Simulation summary

W2Co3NiSi6 [R3m] by MACE-MPA-0 (machine-learned potential) => bulk modulus 183 GPa
Ga2SSeTe [Pm] by LDA => calculated electronic band gap 0.31 eV